Simulation summary

Formula & Symmetry & Functional & Energy of formation [eV per atom] \\
\hline
FeRhO₃ & P6₃/mmc, #194 & r²SCAN+U & -1.33 \\
Y2MgRu3 & R-3m & r²SCAN & -0.22 \\
NaTaWO6 & Ima2 & r²SCAN & -2.62 \\
Ta₄TeBr & P4mm, #99 & r²SCAN+rVV10 & -0.17 \\
MgB₂O₃F(OH) & P2₁/c, #14 & HSE06+D3 & -2.51 \\
NbOI₂ & C2, #5 & HSE06+D3 & -1.35 \\
Fe₂RhPd & I4/mmm, #139 & r²SCAN & -0.13 \\
CuUBr4 & C2/m & r²SCAN+rVV10 & -1.21 \\
Ra₂AcSbO₆ & R3̄, #148 & r²SCANh & -2.77 \\
BiGaO₃ & R3c, #161 & r²SCAN+rVV10 & -1.72 \\
Cs₂Co₂O₅ & C2/m, #12 & r²SCAN+U & -1.14 \\
Cs3As & Im-3 & r²SCAN+rVV10 & -0.25 \\